Calculated properties

Formula  Case  Theory  Shortest interfacial Cl-Pd bond, adsorbate Cl to substrate Pd [angstrom]
ClF₃ on clean Pd(111)  coverage 0.95 per nm², reacted: split into Cl (on Pd) and 3 × F (on Pd), 3 Cl-F bonds opened  rev-vdW-DF2  2.42